When HfNb2WN2 (P4mm, No. 99) is calculated with DFT-PBEsol, the lattice parameter along the a axis is 3.119 angstrom, the unit-cell edge length c is 8.025 angstrom, the theoretical density is 12.25 g/cm³ and the average nearest-neighbor distance ⟨dNN⟩ is 2.183 angstrom.